Calculated properties

[the study of a defect in HSE06 (with r2SCAN's lattice and size correction)] triclinic NbSbO5 (No. 2), F_{O}: HSE06 dopant donor ionization energy E_C − E_D = 0.61 eV, E_A − E_VBM of the defect (HSE06) = 3.63 eV, distance of the deepest charge transition level from the closer band edge, calculated with HSE06 = 0.61 eV
[r²SCAN] monoclinic La6NiCu2Ge3 (No. 11): shear modulus G = 22 GPa, modulus of elasticity in tension = 58 GPa
[r2SCAN+rVV10] triclinic Li3ZnGa2AlS7 (No. 1): volumetric mass density = 2.90 g/cm3, energy above the convex hull of competing phases = 39 meV/atom, cohesive energy (E_coh) = 3.91 eV per atom
[r²SCAN] Ni4Pt7 (P-1), (112) surface: r²SCAN adsorption energy of H2O = -0.67 eV, r²SCAN adsorption energy of NH3 = -1.09 eV, r2SCAN adsorption energy difference (H2O minus NH3) = 0.42 eV